Relaxed structures from a DFT study of the aqueous cleavage of the Si-Ge bond of SiH2(GeH3)-GeH3 (a cluster model of SiGe) by HF; 1 further explicit water

They can include metastable forms and fragments. Learned potentials proposed many of the starting structures.

The reactants' complex (1 F, 2 Ge, 11 H, 1 O and 1 Si atoms, singlet), relaxed in B3LYP-D4 in a continuum of water:
16
pbc="F F F"
Ge -0.747 -1.573 1.465
Si -0.898 0.761 0.971
Ge -1.48 1.13 -1.318
F 3.391 1.133 0.201
O 2.177 -0.576 -1.12
H -2.072 -2.283 1.122
H 0.373 -2.243 0.639
H -0.439 -1.814 2.958
H -1.94 1.374 1.84
H 0.397 1.425 1.277
H -0.423 0.521 -2.266
H -2.835 0.468 -1.64
H -1.587 2.636 -1.634
H 2.887 0.458 -0.315
H 1.451 -0.184 -1.635
H 1.746 -1.232 -0.546

The products' complex (1 F, 2 Ge, 11 H, 1 O and 1 Si atoms, singlet), relaxed in B3LYP-D4 in a continuum of water:
16
pbc="F F F"
Ge 1.894 -0.101 -0.149
Si 0.282 -1.335 -1.407
Ge -1.528 0.407 2.253
F 0.702 -2.926 -1.165
O -0.557 1.084 -1.886
H 2.852 0.637 -1.108
H 1.234 0.951 0.761
H 2.739 -1.045 0.735
H 0.397 -1.196 -2.874
H -1.112 -1.297 -0.923
H -2.853 0.164 3
H -1.817 1.154 0.939
H -0.596 1.26 3.131
H -0.857 -0.941 1.944
H 0.12 1.711 -2.187
H -0.899 1.473 -1.065

An intermediate (1 F, 2 Ge, 11 H, 1 O and 1 Si atoms, singlet), relaxed in B3LYP-D4 in a continuum of water:
16
pbc="F F F"
Ge 1.435 1.416 -0.121
Si -0.823 1.211 -0.887
Ge -1.368 -0.273 1.264
F -0.577 2.155 -2.332
O 0.912 -2.371 -0.347
H 2.15 0.034 -0.08
H 1.509 1.95 1.328
H 2.352 2.316 -0.991
H -1.859 2.131 -0.35
H -1.245 0.001 -1.643
H -1.026 0.116 2.752
H -2.874 -0.711 1.427
H -0.749 -1.761 1.312
H 1.497 -1.58 -0.443
H 0.188 -2.11 0.325
H 0.478 -2.524 -1.213

An intermediate (1 F, 2 Ge, 11 H, 1 O and 1 Si atoms, singlet), relaxed in B3LYP-D4 in a continuum of water:
16
pbc="F F F"
Ge -0.685 1.778 -0.942
Si -0.89 -0.348 -2.017
Ge -0.865 -0.717 2.039
F 0.453 -1.258 -1.644
O 2.161 -1.021 0.372
H -1.979 2.111 -0.181
H 0.5 1.754 0.039
H -0.431 2.868 -2.004
H -2.054 -1.155 -1.596
H -0.844 -0.26 -3.497
H -0.941 -1.623 3.365
H -1.029 0.657 2.855
H 0.773 -0.609 2.221
H 1.585 -1.11 -0.434
H 2.724 -0.23 0.25
H 1.52 -0.836 1.176
